## KNa2SbS4 (space group I-42m)
r2SCAN results
remark: doubtful: the cell and its end members may not have kept one structure
energy of mixing from Na3SbS4 and K3SbS4 in the I-43m structure: -6.275 meV/atom